DFT results

At the rev-vdW-DF2 level, Ir(acac)(CO) adsorbed on Al/Ir-terminated IrAl(110) (acac: acetylacetonate) shows a r(Ir–O) within the adsorbate of 2.06 Å, a r_max(C–O), adsorbate-internal bonds of 1.41 Å and a r_max(Ir–C), adsorbate-internal bonds of 2.18 Å.